Simulation summary

ferroelectric orthorhombic HfO2, complex formed by C incorporated on the O sublattice and N incorporated on the O sublattice, charge +1, at a 4-fold site of O, C1 symmetry, atom: the defect's C, with 1 N, 4 Hf and 2 O as neighbours by r2SCAN → ωE (stiffest axis, all other atoms clamped) 1019 cm⁻¹, single-atom vibrational frequency along the axis of intermediate stiffness with all other atoms frozen 701 cm⁻¹, Einstein-oscillator wavenumber ν̃_E for one atom vibrating along its axis of smallest force constant in an otherwise rigid lattice 390 cm⁻¹
rock-salt MgO, complex formed by Sc incorporated on the Mg sublattice and Ti incorporated on the Mg sublattice, charge +1, spin 1, about C2v symmetry, nucleus: O with 4 Mg at 2.07 to 2.16 Å, 1 Sc at 2.11 Å and 1 Ti at 2.15 Å, 2.15 Å from the atom with the most spin, mean of 2 alike by HSE06 → site-projected net spin of p character (PAW sphere) 0.006 electrons
rhombohedral perovskite LaAlO3, N incorporated on the O sublattice, net spin 1 μB at charge +2 and 2 μB at charge +1, in a metastable form at charge +1 by HSE06 + one-dimensional multiphonon theory (remark: one charge is never the lowest (negative U); a lower electronic state was found; from an extrapolated curve; near or past the s-wave limit, so it only shows fast capture; such values missed their lab check badly, and real capture can be far faster) → direct nonradiative multiphonon electron capture cross section at T = 300 K, initial charge state +2 8.3e-14 cm², direct nonradiative multiphonon electron capture cross section at T = 150 K, initial charge state +2 7.2e-14 cm², direct nonradiative multiphonon electron capture cross section at T = 450 K, initial charge state +2 8.2e-14 cm², nonradiative electron capture coefficient at 300 K, direct multiphonon emission, for a center initially in charge state +2 1.3e-06 cm³/s, local Arrhenius activation energy of the electron-capture cross-section σn at about 300 K, trap charge +2 before capture 0.00 eV
reaction Nb(CH3)3Cl2* → Nb(CH3)3Cl* + Cl* on Si-terminated NbSi2(10-12) precovered with 7.8 Cl per nm², 1.53 nm² cell by r2SCAN+rVV10//rev-vdW-DF2 (remark: the same calculation in rev-vdW-DF2 missed its lab check on clean surfaces' barriers; the surface itself rearranges; an adsorbed state may be short-lived; the layer has a lower arrangement that the search missed; the layer rearranges into a higher form than its reference, and a lower one may exist) → activation energy from the adsorbed reactant 3.77 eV
amorphous In-Ga-Zn oxide (In:Ga:Zn = 1:4:1), O atom (neighbours Ga at 1.86 Å (which has 4 O), In at 2.07 Å (5 O), In at 2.08 Å (6 O); 2.48 Å from the defect) at interstitial H (charge -1; as H on metal; nearest metals In at 1.7 Å, Ga at 2.6 Å, In at 2.7 Å, Ga at 2.8 Å and Zn at 2.8 Å) by r2SCAN ΔSCF (remark: not checked against measurements; a learned potential made the glass; usually not the lowest form at this charge; without the cell's charged background, about 0.2 eV higher per unit of positive charge) → oxygen 1s core-level binding energy minus its mean value in the film without defects -0.23 eV
La substituting for Si close to the interface of SiO2 with the polar 4H-SiC surfaces, 0.9 Å into the 4H-SiC from interface 2, the C face, (000-1), of 4H-SiC against SiO2, at a site bonded to 4 C by HSE06 (remark: one site in one model; includes a wider rearrangement of the stack; not converged with the cell's size; its depth differs with its charge) → spacing of the (q/q−1) and (q+1/q) charge transition levels, U_eff = ε(q/q−1) − ε(q+1/q), at q = -2 -2.37 eV
cluster of 4 In atoms on a 4H-SiC(0001) surface whose top-layer Si atoms are each terminated by a single H, lowest heaped or upright form by r2SCAN+rVV10 → closest In···In contact within the cluster 2.87 Å, minimum distance to surface H atoms 3.06 Å, Σq_Bader over the cluster atoms 0.06 e, sum of the Hirshfeld spin moments of the cluster atoms 1.9 μ_B, E_adh (vs. isolated cluster at its as-adsorbed geometry, positive if bound) 0.32 eV
ZrB2 (space group P6/mmm), AlB2-type structure, in tension along [0001], other stresses relaxed by r2SCAN → lateral strain normal to both the tensile axis and [2-1-10] at 30% elongation -3.3 %, lateral strain normal to both the tensile axis and [2-1-10] at 32.5% elongation -3.5 %, lateral strain normal to both the tensile axis and [2-1-10] at 35% elongation -3.6 %, lateral strain normal to both the tensile axis and [2-1-10] at 37.5% elongation -3.8 %
(001)-oriented polar orthorhombic Hf0.5Zr0.5O2 (space group Pca2_1) between short-circuited (110)-oriented molybdenum electrodes, 8 cation planes thick, ordered alloy, bcc Mo strained to fit the film, abrupt single-domain model, polarization counted from cubic fluorite, with Al in place of the metal of the electrode's first plane at its top interface, polarized away from the top interface by r2SCAN+rVV10 (remark: the same calculation in HSE06 missed its lab check; an electrode reconstructed) → conduction-band offset from the electrode Fermi level (P away from the interface) 1.29 eV, φBn at the interface where P points from the film into the electrode 1.47 eV, hole Schottky barrier height with polarization pointing away from the interface 3.32 eV, Schottky barrier for holes ΦBp (P toward the contact) 3.13 eV
the gas-phase dissociative ionization e⁻ + SiCl3(hmds) → SiCl3⁺ + hmds + 2 e⁻, hmds: bis(trimethylsilyl)amido by ωB97M-V//ωB97X-D3(BJ) (remark: not checked against measurements) → thermodynamic energy threshold E_thr at 0 K 12.67 eV
argutite (GeO2), complex formed by Al incorporated on the Ge sublattice and F incorporated on the O sublattice, charge 0, atom: F with 1 Al at 1.94 Å, 2 Ge at 2.01 to 2.08 Å and 1 O at 2.40 Å, part of the defect by r2SCAN ΔSCF (remark: such values missed their lab check, which had only other elements) → F 1s core-level binding energy shift relative to substitutional F on the O site in charge state +1 -0.37 eV, initial-state term of ΔEB(F 1s) (reference: F on the O site, defect charge +1) -0.61 eV, final-state screening term in ΔEB(F 1s) relative to F_O(q = +1) 0.24 eV
α-cristobalite SiO2(101) surface with 4.9 single silanol groups/nm², reaction O-Ge(OEt)3* + Se(SiMe3)2 → O-Ge(OEt)2(Se(SiMe3))* + SiMe3(OEt) (ligand swap with a co-reactant; following O-H* + Ge(OEt)4 → O-Ge(OEt)3* + EtOH; the grafted Ge is bonded to one O of the surface), 1.63 nm² cell by r2SCAN+rVV10 (remark: charges from the smooth valence density) → Bader charge on the reacting Ge atom in the transition state 2.23 e, Bader charge on the reacting O atom in the transition state -1.30 e, Bader charge on the reacting Se atom in the transition state -0.94 e, Bader charge on the reacting Si atom in the transition state 2.72 e